Simulation summary

Task: estimate the r2SCAN meta-GGA result for cubic Sr3Nb4O12 (100) [Im-3] (top layer Sr3O4, then 2 O and, on the other side, top layer 2 O, then Nb4O4).
Answer: mean E_surf 1.14 J/m^2 and mean tensile surface stress averaged over in-plane directions 1.4 N/m

Q: What does HSE06 hybrid DFT give for Li on Cd's site in Cd2ZnTe3 [Cc] (site 4a at 0 0.08 0)?
A: The (0/−) level relative to the valence band maximum is 0.05 eV and the (0/−) level's depth below the conduction band minimum is 1.71 eV.

Task: estimate the r2SCAN+rVV10 with HSE06 band edges result for a missing zinc atom in tetragonal ZnAl2Te4 [I-4] (remark: further charges may be stable).
Answer: emission FWHM at 300 K for electron capture in charge state -1 0.27 eV

Q: What does r2SCAN with HSE06 band edges give for Ni on Co's site in AgCoO2 [P63/mmc] (in the growth that favours it most)?
A: The midgap formation energy is 0.25 eV.

Task: estimate the r2SCAN+U result for trigonal FePtSbO6 (10-10) [P-31c] (top layer PtO2 (out of PtSbO4), then SbO2 (out of PtSbO4) and Fe2O4).
Answer: magnetic moment within the atomic spheres of the uppermost Fe atoms 3.79 μ_B

Task: estimate the r2SCAN meta-GGA result for tetragonal Bi2O3 (110) [P-421c] (top layer O, then Bi).
Answer: calculated band gap energy at the crystal face 1.93 eV

Task: estimate the HSE06 hybrid DFT result for Si on Ga's site next to interstitial H in wurtzite GaN [P63mc].
Answer: metastable (+/0) level relative to the valence band maximum 1.30 eV and metastable (+/0) level's depth below the conduction band minimum 1.90 eV

Task: estimate the r2SCAN with HSE06 band edges result for monoclinic LaAs2 [Cc].
Answer: p-type Fermi-level pinning energy relative to the valence band maximum -0.19 eV